We ran HSE06 (relaxed in HSE06) on O_i in a-InGaZnO4 (quench rate 270 K/ps) (at a site where it rests at charge 0 as a peroxide ion, with O bonded to Ga at 1.98 Å, Ga at 2.12 Å, and O bonded to In at 2.09 Å, In at 2.22 Å) (remark: a learned potential made the glass; not checked against measurements, and a related check on crystals missed; one site in one model) and found that its trap level Et − Ev (0/−2) is 1.12 eV.
When BaZrO3 with the perovskite structure (single-domain R-3c phase at 0 K, (111) thin film with +2% in-plane biaxial strain, axes apc ≤ bpc ≤ cpc, strain held fixed) is calculated with DFT (LDA) (remark: not checked against measurements), the average static dielectric constant is 57.2, the static k value in the film thickness direction is 54.7, the static relative permittivity along the a axis is 56.8, the static permittivity εb is 57.5 and the total (ionic + electronic) dielectric constant in the c direction is 57.5.